Simulation summary

The etch step (*O)2SiF2 + HF(g) + HF(g) → (*O)SiF3 + *OH + HF(g) (HF breaking the Si-O back bond, with a second HF as the proton's relay; once the site has reacted with 1 HF) on α-cristobalite SiO2(101) with 4.9 single silanols per nm² (1.63 nm² cell) was studied in r2SCAN+rVV10 (remark: not checked against measurements), where its combined adsorption energy of the two reactant molecules before reaction (negative = exothermic) equals -1.43 eV, its energy change of reaction, separated reactants to products after desorption equals -0.43 eV, its reaction energy from the separated reactants to the separated products, at the best site found equals -0.50 eV, its final-state energy before desorption, relative to the separated reactants equals -0.96 eV and its energy of the desorbed gaseous product relative to its adsorbed state equals 0.53 eV.
Within HSE06-D3(BJ)//r2SCAN+rVV10, the etch step (*Ge)2SiF2 + HF(g) + H2O(g) → (*Ge)SiF3 + *GeH + H2O(g) (HF breaking the Si-Ge back bond, with H2O as the proton's relay; once the site has reacted with 1 HF) on Si₀.₅Ge₀.₅(100)(2×1) with one H per dimer atom (initial first coordination shell of one Si: F at 1.60, 1.60 Å and Ge at 2.37, 2.37 Å, in-plane cell area 1.22 nm²) (remark: not checked against measurements; one random arrangement of the alloy) is found to have a combined adsorption energy of the two reactant molecules before reaction (negative = exothermic) of -0.75 eV, an energy change of reaction, separated reactants to products after desorption of -0.94 eV, a final-state energy before desorption, relative to the separated reactants of -1.03 eV and an energy of the desorbed gaseous product relative to its adsorbed state of 0.10 eV.
Within RPBE//r2SCAN+rVV10, the etch step (*Ge)2(*GeH)SiF + HF(g) + H2O(g) → (*Ge)(*GeH)SiF2 + *GeH + H2O(g) (HF breaking the Si-Ge back bond, with H2O as the proton's relay; Ge in place of three of the site's Si neighbours) on dimer-reconstructed Si(100)-(2×1) surface with each dimer atom capped by one H (1.18 nm² surface cell) (remark: not checked against measurements) is found to have a combined adsorption energy of the two reactant molecules before reaction (negative = exothermic) of -0.03 eV, an energy change of reaction, separated reactants to products after desorption of -0.25 eV, a final-state energy before desorption, relative to the separated reactants of -0.14 eV and an energy of the desorbed gaseous product relative to its adsorbed state of -0.11 eV.
Within RPBE//r2SCAN+rVV10, the etch step *In + *OH + HCl(g) + H2O(g) → *In-Cl + H2O(g) + H2O(g) (HCl turning OH into H2O, with H2O as the proton's relay, with its Cl going to In) on a-InGaZnO₄, surface OH number density = 6.9 per nm² (1.16 nm² surface cell) (remark: not checked against measurements; one patch of a glass that a learned potential made; the surface is metastable, as it has a lower form) is found to have a combined adsorption energy of the two reactant molecules before reaction (negative = exothermic) of -0.17 eV, an energy change of reaction, separated reactants to products after desorption of -0.91 eV, a final-state energy before desorption, relative to the separated reactants of -1.42 eV and a total desorption energy of both gaseous products of 0.51 eV.
The etch step (*Ge)2GeF2 + HF(g) + NH3(g) → (*Ge)GeF3 + *GeH + NH3(g) (HF breaking the Ge-Ge back bond, with NH3 as the proton's relay; once the site has reacted with 1 HF) on Ge(111), with one H on each top Ge atom (1.25 nm² cell) was studied in HSE06-D3(BJ)//r2SCAN+rVV10 (remark: not checked against measurements), where its combined adsorption energy E_ads of both molecules in the pre-reaction complex (negative if favourable) equals -1.05 eV, its ΣE(isolated products) − ΣE(isolated reactants) equals 0.05 eV, its adsorbed product complex energy with respect to the isolated reactants equals -0.22 eV and its energy required to desorb the volatile reaction product equals 0.27 eV.
Within rev-vdW-DF2//r2SCAN+rVV10, the reaction N-Hf(NEtMe)3* + NH3 + NH3 → N-Hf(NH2)(NEtMe)2* + HNEtMe + NH3 (co-reactant's ligand exchange; following N-H* + Hf(NEtMe)4 → N-Hf(NEtMe)3* + HNEtMe; the grafted Hf is bonded to one NH and one NH2 of the surface) on β-Si₃N₄(0001) bearing 6.0 NH₂ groups and 6.0 NH groups per nm² (1.50 nm² surface cell) (remark: not checked against measurements) is found to have a ΔE_coads, both molecules before reaction, negative means bound of -0.82 eV, an energy change on going from the separated reactants to the separated products of 0.22 eV, a reaction energy at the most stable site found, from separated reactants to separated products of -0.13 eV, a product-complex energy relative to the separated reactants (products adsorbed, not yet desorbed) of -0.39 eV and a total desorption energy of the two gaseous products of 0.61 eV.
Within HSE06-D3(BJ)//r2SCAN+rVV10, the etch step *Hf + *OH + HF(g) + H2O(g) → *Hf-F + H2O(g) + H2O(g) (HF turning OH into H2O, with H2O as the proton's relay) on surface-hydroxylated m-HfO₂(-111), θ(terminal OH) = 2.3 nm⁻², θ(bridging OH) = 2.3 nm⁻² (1.31 nm² surface cell) (remark: not checked against measurements) is found to have a combined adsorption energy of the two reactant molecules before reaction (negative = exothermic) of -2.10 eV, an energy change of reaction, separated reactants to products after desorption of -0.17 eV, a reaction energy from the separated reactants to the separated products, at the best site found of -0.52 eV and a final-state energy before desorption, relative to the separated reactants of -2.53 eV.